{"formula": "N diffusion along the Σ11 symmetric tilt grain boundary of fcc Cu with boundary plane (113) and tilt axis [1-10]", "xc": "r2SCAN", "remark": "this method missed its lab check", "substitutional nitrogen energy relative to the most stable nitrogen state there [eV]": 0.75, "excess energy of N on an interstitial site over the most favorable N configuration there [eV]": 0.00}
{"formula": "N transport along the coincidence interface of Rh(111) with SiO2(0001) (α-quartz, O-terminated)", "case": "13:4 coincidence cell, rotation angle 13.9°, SiO2 strained by -1.5% and -1.5%", "xc": "PBEsol", "remark": "the same calculation in r2SCAN missed its lab check; an idealized interface", "substitutional nitrogen energy relative to the most stable nitrogen state there [eV]": 0.35}